Computed values

Crystal, Symmetry, Method, Result
Ag(AsF6)F, "Imma, No. 74", r2SCAN shifted to the HSE06 gap, "calculated onset energy in excess of the band gap E_g 0.00 eV; photon energy hν at the 10 per micron onset of direct absorption 3.04 eV; α at 589 nm (direct transitions only) 0.00 per μm; ideal solar cell efficiency η (thickness L = 0.5 μm, direct absorption) 3.4 %"
W3Ru3Ir2, "Pmmm, No. 47", r²SCAN, real part of the relative permittivity at 633 nm 2.8; imaginary part of the dielectric function at 633 nm 37
Zr3C2N, "C2/c, No. 15", r²SCAN, DOS at the Fermi level 0.20 per eV per atom
BaSr2Pt, "Cc, No. 9", r²SCAN, ρλ along the worst axis 57.3 ×10⁻¹⁶ Ω m²
Sc2MgPd4Ga, P4/mmm, r²SCAN, ω_p 5.70 eV; root mean square (RMS) electron velocity on the Fermi surface 6.31 ×10⁵ m/s; ρ·λ 9.90 ×10⁻¹⁶ Ω m²; minimum plasma frequency 5.61 eV; highest plasma frequency ω_p in any direction 5.74 eV; ρλ product along the best axis 9.86 ×10⁻¹⁶ Ω m²
Y3Pt2Ga7, Cmmm, r²SCAN, color coordinate L* 81; CIE 1976 a* coordinate -1; yellowness (b*) 6; chroma C* 6
YMg2Pt9, P4/mmm, r²SCAN, compression modulus 197 GPa
ScZr2Al, "Cmcm, No. 63", r²SCAN, real part of the relative permittivity at 633 nm 0.32; imaginary part of the dielectric function at 633 nm 22